DFT results

1. Q³ α-cristobalite SiO2(101) surface (4.9 SiOH nm⁻²), band of the Si-O stretch of OH bonded to Si (mixed with the bend of OH bonded to Si; motion of the slab's own bonds; the higher in wavenumber of 2 such; one mode per cell) at the reacting site before the step O-H* + Ir(MeCp)(chd) → O-Ir(chd)* + MeCpH (chd = 1,3-cyclohexadiene), 1.6 nm² per periodic cell: DFT (PBEsol) (remark: not checked against measurements; rough, from few k-points) IR band intensity per simulation cell (sum over both field directions parallel to the surface) 85 km/mol
2. Si(001)-(2×1) slab with the remaining surface sites passivated by hydrogen, band of the bend of SiH bonded to Ge and two Si (2 modes per cell) at the reacting site after the step Ge2H6(g) → Ge2H5* + H* (at the two atoms of one dimer (bare Si and bare Ge)), 2.4 nm² per periodic cell: DFT (PBEsol) (remark: not checked against measurements; the product may have lower forms; rough, from few k-points) IR band intensity per simulation cell (sum over both field directions parallel to the surface) 600 km/mol